Calculated properties

HSE12s run on ZnIr2Ge [Fm-3m] finished: calculated band gap = 0.00 eV